Simulation summary

When a free-standing (101) film of 6 cation layers cut from anatase (I41/amd) TiO2 (2×1 cell, bare, doped with 1 Sr for Ti and 1 O vacancy per 39 Å² cell, dopants in the outermost cation layer) is calculated with PBEsol on r²SCAN+rVV10 geometries (remark: not checked against measurements; includes a lasting rearrangement of the host), the solution energy (taking up rock-salt SrO and giving off rutile TiO2) is 0.128 eV per Sr and the E_vac offset change vs. undoped film (dopant-side face − far face) is -1.97 eV.
We ran PBEsol on HSE06 geometries on the F–La complex (F_O–La_Zr) in ordered Hf0.5Zr0.5O2 (#7) (polar orthorhombic phase, Hf and Zr in alternate (001) planes, charge +1, spin 1/2, on the O site with 2 Hf and 1 Zr at a mean 2.11 Å, about C1 symmetry, nucleus: O with 1 O at 2.07 Å, 2 Hf at 2.20 to 2.33 Å and 2 Zr at 2.21 to 2.26 Å, 2.07 Å from the atom with the most spin) (remark: a lower, rearranged state exists) and found that its a_iso(¹⁷O) is -48.7 MHz, its axial component of the ¹⁷O hyperfine tensor, (A∥ − A_iso)/2 is -56.6 MHz, its ¹⁷O C_Q is -5.28 MHz and its atomic spin population (Voronoi partitioning) is 0.358 electrons.
We ran r²SCAN ΔSCF on a metal with a share of the trapped electrons at interstitial H (charge -1; with two electrons trapped on metals) in amorphous InGaZnO_x (In/Ga/Zn molar ratio 1/2/1) (remark: not checked against measurements; a learned potential made the glass; some sites may ionize in a larger cell; most sites include a lasting rearrangement of the glass; most sites are probably less stable than at charge +1) and found that its Ga 2p binding energy shift scatter (1σ, 17 sites where the selected atom is Ga) is 0.35 eV and its In 3d binding energy shift scatter (1σ, 27 sites where the selected atom is In) is 0.31 eV.
We ran PBEsol on N diffusion along the (11-23)[1-100] symmetric tilt grain boundary in hcp Ru (remark: the same calculation in r2SCAN missed its lab check) and found that its E_a along [1-100], with any defect formation energy included is 0.75 eV, its E_a along [11-2-2], with any defect formation energy included is 1.07 eV, its activation energy in the easiest direction minus the bulk value is -0.32 eV and its ΔQ + E_seg for the direction of lowest activation energy, with ΔQ = Q_gb − Q_bulk is -1.90 eV.
We ran HSE06 on r²SCAN geometries on a Zn atom (bonded to 3 O and 1 H; to 4 O without the defect; 1.76 Å from the defect) at an O vacancy holding two H (charge +2; as one H on metal and a hydroxyl; the missing O was bonded to 4 Zn; nearest metals Zn at 1.9 Å, Zn at 1.9 Å, Zn at 2.3 Å, Zn at 2.9 Å and Zn at 3.1 Å) in a-Ga-Zn-O (cation ratio Ga:Zn = 1:5) (remark: such values missed their lab check; a learned potential made the glass) and found that its ⁶⁷Zn quadrupole coupling constant (C_Q) is -24.3 MHz.
When a free-standing (100) film of 6 cation layers cut from β (C2/m) Ga2O3 (indexed on a 12.2 × 3.0 × 5.8 Å cell, 2×1 cell, bare, doped with 2 N for O and 1 O vacancy per 35 Å² cell, dopants in the outermost cation layer) is calculated with one-shot HSE06 on r²SCAN+rVV10 orbitals and geometries (remark: not checked against measurements; the k-mesh can miss a band edge), the vacuum level on the side nearer the dopants minus the valence band edge energy is 7.25 eV, the IP (far surface) is 6.48 eV, the electron affinity (E_vac − E_C), near-dopant face is 4.83 eV, the EA (far face) is 4.05 eV and the calculated energy gap (counting any surface states) is 2.42 eV.
We ran DD-PBE0 on H_i defect in amorphous Ga-Zn oxide, cation ratio Ga:Zn = 5:1 (N = 174 atoms, sample 6, E_F − E_CBM = 0, with respect to ½H2) (remark: a learned potential made the glass; not checked against measurements; includes a lasting rearrangement of the glass) and found that its formation energy of a hydroxyl with two nearby trapped electrons at the most stable site in charge state -1 is -0.72 eV.
When a single Ag adatom on Pt(111) under 3% of biaxial tension is calculated with RPBE (remark: not checked against measurements), the lowest hopping diffusion barrier is 0.117 eV.
When an ordered monolayer of the amine C18H39N (R-NH2 → RNH2*, R = octadecyl) on bare Pd(111) substrate (coverage 5.09 molecules nm⁻², 1 per surface cell) is calculated with BEEF-vdW on rev-vdW-DF2 geometries (remark: not checked against measurements; r2SCAN+rVV10's magnetism here may be an artefact), the monolayer formation energy per molecule from the uncoated substrate and the vapor (negative values favorable) is -1.26 eV and the Φ_bare is 5.48 eV.
When the short-circuited W(110)/Pca2_1-ZrO2(001)/W(110) heterostructure (8 cation planes thick, bcc W strained to fit the film, abrupt single-domain model, polarization counted from cubic fluorite, with 1 O added for each outermost cation at its top interface, polarized away from the top interface) is calculated with PBEsol with a finer k-mesh on r²SCAN+rVV10 geometries (remark: not checked against measurements; includes any change in the interface's reconstruction), the uncorrected change in energy on oxygen uptake by the stoichiometric interface, with O2 at 0 K as reference is -3.82 eV per O added.
When Sn-alloyed polar Pca2₁ HfO2 with Sn on 6.25% of cation sites (Hf30Sn2O64 SQS supercell, one configuration, matched to the polar phase's (111) plane at +2% biaxial strain, own lowest-energy orientation) is calculated with PBEsol (remark: not checked against measurements), the relative energy with respect to the ferroelectric Pca2_1 film is 0.0 meV per formula unit.
We ran HSE06 on a Ca-on-Al substitution in α-alumina (spin-3/2 center with charge +2 and roughly C3 symmetry) (remark: the ground state is unsure) and found that its total spin population on the Al atoms is -0.04 electrons, its total spin population on the Ca atoms is 0.04 electrons and its total spin population on the O atoms is 3.00 electrons.
We ran r²SCAN+rVV10 on a shorted capacitor of tetragonal (P4mm) PbZr0.5Ti0.5O3 (001) between TiC(001) electrodes (16 cation planes thick, ending in (Zr,Ti)O2 below and PbO above, ordered alloy, rock-salt TiC strained to fit the film, abrupt single-domain model) (remark: not checked against measurements; the electrode is strained by up to 7.7%; carriers spilled into the film in r2SCAN+rVV10, so barriers and fields reflect a pinned band edge, not the interface; such voltages were far off in lab checks, mostly with the wrong sign) and found that its top-minus-bottom electron barrier asymmetry at D = 0, expressed as a voltage is 0.24 V.
We ran harmonic transition-state theory on r²SCAN+rVV10//rev-vdW-DF2 on the reaction Hf(HN(CH3)2)(N(CH3)2)2(NH2)(Cp)* → Hf(N(CH3)2)2(NH2)(Cp)* + HN(CH3)2* on Hf/N-terminated HfN(100) (remark: the same calculation in rev-vdW-DF2 missed its lab check on barriers; only an estimate, as no saddle converged) and found that its log10 of the forward rate constant in s⁻¹ at 200 °C is 10.8, its log10 of the forward rate constant in s⁻¹ at 300 °C is 11.4, its log10 of the forward rate constant in s⁻¹ at 400 °C is 11.8 and its log10(k_rev/s⁻¹) at 300 °C, per site at unit coverages is 3.0.
When one Al adatom at the A step of Zn(0001), the step with a square microfacet is calculated with r²SCAN+rVV10 (remark: this method missed its lab check on metal adatoms; the adatom is metastable, as it's lower once it enters or rearranges the surface), the adsorption energy at the step foot, relative to the free atom (negative = bound) is -3.268 eV.
When the reaction O-H* + SiMe(NMe2)3 → O-SiMe(NMe2)2* + HNMe2 (first ligand exchange) on OH-terminated amorphous SiO2 (4.1 OH nm⁻²) (simulation cell of area 1.45 nm²) is calculated with r²SCAN+rVV10 (remark: this method missed its lab check on barriers; one patch of a glass that a learned potential made), the ΔE‡ relative to the adsorbed reactants is 0.89 eV, the TS energy relative to isolated reactants is -0.48 eV, the reverse barrier from the adsorbed products is 1.48 eV and the effective barrier with desorption included (largest climb from any state to a later one along the reaction path) is 0.89 eV.